DFT results

InGa6P3As4 in R3m, neutral As-on-P antisite (site 2 of 3), 42-atom cell, from the pure elements by MACE-MPA-0 (machine-learned potential) → defect formation enthalpy ΔH_f 0.17 eV
ordered Ga0.25Al0.75Sb in I-42m, Sb_Ga^{0}, supercell size: 32 atoms, reference: pure elements by MACE-MPA-0 (machine-learned potential) → defect formation enthalpy ΔH_f 1.18 eV
Ba2YB2O6Cl in P21/m, V_Ba^{0} (15-fold site), supercell size: 48 atoms, reference: pure elements by WC (remark: doubtful: it includes the strain energy of another functional's geometry) → defect formation enthalpy ΔH_f 9.62 eV
Zr3TaS8 in R-3m, C_i^{0}, supercell size: 24 atoms, reference: pure elements by PET-OMAD-S (machine-learned potential) (remark: doubtful: it includes the strain energy of another functional's geometry) → defect formation enthalpy ΔH_f 2.11 eV
ordered Ag3In0.25Al0.75 in P4/mmm, V_Ag^{0} (site 4 of 5), supercell size: 32 atoms, reference: pure elements by HSE06 (remark: doubtful: it includes the strain energy of another functional's geometry) → defect formation enthalpy ΔH_f 0.67 eV
Ni3Sb in Pm-3n, neutral Sb vacancy, 32-atom cell, Sb-rich by r²SCAN → defect formation enthalpy ΔH_f 3.79 eV
Sc6Si2Te3Se in P-1, neutral Se-on-Te antisite (site 1 of 2), 36-atom cell, from the pure elements by HSE06 (remark: doubtful: it includes the strain energy of another functional's geometry) → defect formation enthalpy ΔH_f -0.80 eV
Sc2BiO in P4/nmm, V_Sc^{0} (10-fold site), supercell size: 32 atoms, reference: pure elements by r²SCAN → defect formation enthalpy ΔH_f 1.11 eV
Sr4SnP in P4/mmm, V_P^{0}, supercell size: 24 atoms, reference: pure elements by TM (remark: doubtful: it includes the strain energy of another functional's geometry) → defect formation enthalpy ΔH_f 3.51 eV
Tl5Te2Br in I4/mcm, neutral Te-on-Br antisite, 32-atom cell, from the pure elements by PET-MAD-S 1.6 (machine-learned potential) → defect formation enthalpy ΔH_f 1.48 eV
Zr5AlSn2 in C2/c, Sn_Zr^{0} (15-fold site), supercell size: 32 atoms, reference: pure elements by r²SCAN → defect formation enthalpy ΔH_f 1.04 eV
LaRhSiN in P4/nmm, La_Rh^{0}, supercell size: 32 atoms, reference: pure elements by MACE-MPA-0 (machine-learned potential) → defect formation enthalpy ΔH_f 4.75 eV